{"compound": "low-density a-InGaZnO₄ (ρ = 5.53 g/cm³)", "system": "In atom (bonded to 5 O; 3.95 Å from the defect) at interstitial H (charge +1; as a hydroxyl; nearest metals Zn at 2.5 Å, Ga at 2.7 Å, In at 2.8 Å, Zn at 2.9 Å and Zn at 3.0 Å)", "method": "LAK on r²SCAN geometries", "remark": "such values missed their lab check, which had only other elements; a learned potential made the glass", "¹¹⁵In quadrupolar coupling constant C_Q [MHz]": 300}